Computed values

Within DFT-HSE06, a complex of a substitutional As dopant and a substitutional Zn dopant in c-silicon (total magnetic moment 1 μB for q = 0 and 0 μB for q = -1) (remark: the carrier changes its orbital on the way; from an extrapolated curve; such barriers missed their lab check, and real ones can be far lower) is found to have a classical barrier for electron capture at charge state 0 (configuration-coordinate diagram) of 0.66 eV.
interstitial H in amorphous In-Ga oxide (In:Ga = 2:1) (mean over 6 sites with 1 In + 2 Ga around the hydroxyl's O) was studied in DFT-HSE06 (remark: a learned potential made the glass; not checked against measurements), where its lowest single-step proton hopping barrier between O atoms, charge state +1 equals 0.67 eV.